Computed values

Q: What does PBEsol give for a two-dimensional structure of BiGeSbTe4?
A: The valence band maximum below the vacuum level is 5.10 eV.

Task: estimate the revPBE result for rhombohedral BiAlO3 (R3c).
Answer: m_h* (harmonic average over directions) 2.004 m0

Task: estimate the LDA result for the (001) surface of W2Re (Fmmm) (13.2 Å film).
Answer: mean NN distance 2.646 angstrom, height difference between the highest and lowest nuclei in the film 10.86 angstrom and smallest interatomic separation 2.622 angstrom

Q: What does r2SCAN give for HfS4Zr (I-4m2)?
A: The a-axis lattice constant is 5.048 angstrom, the lattice parameter c is 11.18 angstrom, the mass per unit volume is 4.640 g/cc, the mean NN distance is 2.522 angstrom and the smallest interatomic separation is 2.507 angstrom.

Task: estimate the PBE result for Ge at the Sb position in sodium orthoantimonate (P-43n) (1-in-4 replacement) (remark: doubtful: it includes the strain energy of another functional's geometry).
Answer: substitution energy E_sub -0.21 eV

Q: What does PBE give for C at the N position (site 3 of 4) in Al3As2Ga3N4 (P1) (1-in-8 replacement)?
A: The a-axis lattice constant is 3.337 angstrom, the b lattice parameter is 5.750 angstrom, the lattice parameter c is 9.277 angstrom, the mean dopant–neighbour distance over the 4 closest atoms is 1.989 angstrom and the change in average atomic volume is 0.058 %.

Q: What does PBE give for P substituting for As in Ag3AsO4 (P-43n) (1 in 4)?
A: The DOS within ~0.4 eV of E_F is 0.080 states/eV per atom.

Task: estimate the r2SCAN+D3(BJ) result for a two-dimensional structure of CdH4MgO4 (C2/m) (N = 2 layers).
Answer: thickness between the outermost atoms 8.743 angstrom and average interlayer spacing 4.598 angstrom

Q: What does PBEsol give for a (001)-oriented nickel surface (Fm-3m) (slab thickness = 15.8 Å)?
A: The work function Φ is 5.01 eV.
As measured, the (001) surface of Ni (Fm-3m) has a work function of 5.22 eV ((001) face).

Task: estimate the SevenNet-l3i5 (machine-learned potential) result for a (11-20)-oriented Cd2ClP surface (R3m) (slab thickness = 8.6 Å).
Answer: surface energy per unit area 0.20 J m⁻²

Task: estimate the PET-OMat-S (machine-learned potential) result for CdPbSeTe (R3m).
Answer: bulk modulus B 45 GPa

Task: estimate the PBEsol result for RuRh (R-3m).
Answer: a-axis lattice constant 2.663 angstrom, lattice parameter c 13.11 angstrom, mass per unit volume 12.62 g/cc, mean NN distance 2.663 angstrom and smallest interatomic separation 2.663 angstrom

Task: estimate the PET-OMat-S (machine-learned potential) result for MoN2Ta (P-3m1).
Answer: V/N 10.5 Å³/atom

Task: estimate the LDA result for the (010) surface of ZrTiSi2 (Pmc21) (5.1 Å film).
Answer: DOS within ~0.2 eV of E_F 1.200 states/eV per atom

Q: What does PET-MAD-S 1.6 (machine-learned potential) give for Sn substituting for As (next to 1 Al and 3 Ga) in Ga2AlAs3 (Imm2) (under +0.75% of biaxial strain in the (001) plane, 1 in 15)?
A: The substitution energy E_sub is 1.95 eV.

Task: estimate the rev-vdW-DF2 result for a (100)-oriented hafnia surface (P4_2/nmc) (slab thickness = 3.6 Å).
Answer: electron affinity 2.52 eV
As measured, HfO2 (phase not stated) has an electron affinity of 2.5 eV.